DFT results

FeCl2 in R-3m by r2SCAN → density of states N(E) averaged over approximately E<sub>F</sub> ± 0.2 eV 0.702 states/eV per atom, mean Fermi speed 1.671 10⁵ m/s, degree of spin polarisation around E<sub>F</sub> -100 %, highest spin moment of any atom 3.608 Bohr magnetons; vs measured: ordered moment 4.4 μB (hexagonal, for Fe, neutron diffraction)
CrTiCN in P4/mmm, -3% uniaxial strain along [100], other dimensions held by PW91 (remark: not the ground state) → density of states N(E) averaged over approximately E<sub>F</sub> ± 0.2 eV 0.621 states/eV per atom, mean Fermi speed 3.314 10⁵ m/s, degree of spin polarisation around E<sub>F</sub> 45.68 %, highest spin moment of any atom 1.725 Bohr magnetons
Ti3NiSi4 in Pmm2, at 16 GPa by RPBE → density of states N(E) averaged over approximately E<sub>F</sub> ± 0.2 eV 0.629 states/eV per atom
L12 Ni<sub>3</sub>Pt, using the PtCu<sub>3</sub> cell parameters by r2SCAN (remark: doubtful) → density of states N(E) averaged over approximately E<sub>F</sub> ± 0.2 eV 1.289 states/eV per atom, mean Fermi speed 2.617 10⁵ m/s
Ni3CuSn2 in P-6m2 by r2SCAN → density of states N(E) averaged over approximately E<sub>F</sub> ± 0.2 eV 0.429 states/eV per atom
TlLa<sub>3</sub> in Pm-3m, #221, +2.4% biaxial strain parallel to (001) by MS2 → density of states N(E) averaged over approximately E<sub>F</sub> ± 0.2 eV 1.347 states/eV per atom, mean Fermi speed 2.728 10⁵ m/s
HfN in Fm-3m, #225, using the TiN cell parameters by PBE → density of states N(E) averaged over approximately E<sub>F</sub> ± 0.2 eV 0.251 states/eV per atom, mean Fermi speed 12.45 10⁵ m/s, VRH shear modulus G 258.2 GPa, E<sub>Hill</sub> 670.6 GPa, c<sub>11</sub> 1250 GPa, c<sub>12</sub> 208.2 GPa; vs measured: unstrained HfN (cubic, Fm-3m): shear modulus 202 GPa; unstrained HfN (rock salt, Fm-3m): Young's modulus 498 GPa (orientation average from single-crystal elastic constants)
VTe2, sheet by PBEsol (remark: doubtful) → density of states N(E) averaged over approximately E<sub>F</sub> ± 0.2 eV 0.609 states/eV per atom, degree of spin polarisation around E<sub>F</sub> 16.35 %
Rh3Cu3Al2 in R-3m by revPBE → density of states N(E) averaged over approximately E<sub>F</sub> ± 0.2 eV 0.726 states/eV per atom
FeLiK<sub>2</sub>H<sub>6</sub> in P4/mmm, #123 by PBEsol → density of states N(E) averaged over approximately E<sub>F</sub> ± 0.2 eV 0.539 states/eV per atom, degree of spin polarisation around E<sub>F</sub> -81.17 %, highest spin moment of any atom 2.366 Bohr magnetons
AgCuRu in I4mm, #107, +1.5% biaxial strain parallel to (110) by PBE → density of states N(E) averaged over approximately E<sub>F</sub> ± 0.2 eV 0.885 states/eV per atom, mean Fermi speed 3.944 10⁵ m/s
CuSnO<sub>2</sub> in P4mm, #99 by r2SCAN → density of states N(E) averaged over approximately E<sub>F</sub> ± 0.2 eV 0.399 states/eV per atom, mean Fermi speed 3.646 10⁵ m/s
LaBiTi2O6 in R32, at 7.5 GPa by PBE → density of states N(E) averaged over approximately E<sub>F</sub> ± 0.2 eV 0.377 states/eV per atom
CuZnSe2 in R3m by LAK → density of states N(E) averaged over approximately E<sub>F</sub> ± 0.2 eV 0.485 states/eV per atom, mean Fermi speed 4.423 10⁵ m/s
RhSr<sub>2</sub>O<sub>2</sub>S<sub>2</sub> in Imm2, #44, uniaxial strain ε = +1.5% along [001] by PBE → density of states N(E) averaged over approximately E<sub>F</sub> ± 0.2 eV 0.428 states/eV per atom, degree of spin polarisation around E<sub>F</sub> -54.88 %, highest spin moment of any atom 0.384 Bohr magnetons, ΔE vs. the undeformed cell 1.473 meV/atom, uniaxial tensile stress (negative in compression) 1.786 GPa
AlRhIr in P3m1, #156 by PBEsol (remark: doubtful) → density of states N(E) averaged over approximately E<sub>F</sub> ± 0.2 eV 0.857 states/eV per atom, mean Fermi speed 3.393 10⁵ m/s